{"compound": "orthorhombic Ti₃GeO₈", "space_group": "C222", "system": "at 600 K", "method": "r2SCAN meta-GGA", "cubic forces at classical thermal displacements percent of harmonic": 19, "four phonon percent of heat carrying phonons scattering": 12, "tunnelling percent of conductivity": 20}
{"compound": "CuMnSbS4", "space_group": "Imma", "system": "at 300 K", "method": "r2SCAN meta-GGA", "cubic forces at classical thermal displacements percent of harmonic": 21, "four phonon percent of heat carrying phonons scattering": 6, "tunnelling percent of conductivity": 6}
{"compound": "monoclinic InCs₆As₃", "space_group": "P2₁/m", "system": "at 300 K", "method": "r²SCAN+rVV10", "cubic forces at classical thermal displacements percent of harmonic": 26, "four phonon percent of heat carrying phonons scattering": 15, "tunnelling percent of conductivity": 34}
{"compound": "monoclinic Ag₃GeP₇", "space_group": "P2₁/m", "system": "at 600 K", "method": "r2SCAN meta-GGA", "cubic forces at classical thermal displacements percent of harmonic": 25, "four phonon percent of heat carrying phonons scattering": 17, "tunnelling percent of conductivity": 17}
{"compound": "rhombohedral PtS₂ (platinum disulphide)", "space_group": "R3̄m", "system": "at 300 K", "method": "r²SCAN+rVV10", "cubic forces at classical thermal displacements percent of harmonic": 13, "four phonon percent of heat carrying phonons scattering": 5, "tunnelling percent of conductivity": 0.00}
{"compound": "Ge(PO4)F", "space_group": "Pnma", "system": "at 300 K", "method": "r2SCAN meta-GGA", "cubic forces at classical thermal displacements percent of harmonic": 12, "four phonon percent of heat carrying phonons scattering": 12, "tunnelling percent of conductivity": 6}
{"compound": "monoclinic WO₂F", "space_group": "C2/c", "system": "at 600 K", "method": "r²SCAN+U", "cubic forces at classical thermal displacements percent of harmonic": 22, "four phonon percent of heat carrying phonons scattering": 21, "tunnelling percent of conductivity": 12}
{"compound": "orthorhombic BaGeN₂", "space_group": "Cmce", "system": "at 300 K", "method": "r2SCAN meta-GGA", "cubic forces at classical thermal displacements percent of harmonic": 15, "four phonon percent of heat carrying phonons scattering": 10, "tunnelling percent of conductivity": 8}